DFT results

| compound | system | method | remark | Ga 2p3/2 core-level binding energy (CLBE, from the surface's pre-adsorption vacuum level, aligned to one measured peak) [eV] |
|---|---|---|---|---|
| clean a-InGaZnO₄ slab | surface Ga atom (bonded to 3 O, and to F of the adsorbate; 1.1 Å below the adsorbate-free surface's top heavy atom) beside intact adsorbed MoF6, adsorbed at a surface density of 0.86 × 10¹⁴ per cm² | HSE06 ΔSCF on r²SCAN+rVV10 geometries | its lab check passed, but had no case like this; one small patch, and a learned potential made the glass; partly dissociated, with a bond stretched by over 18%; its calibration, in a metal, may not carry over; a bond of the surface opens | 1124.23 |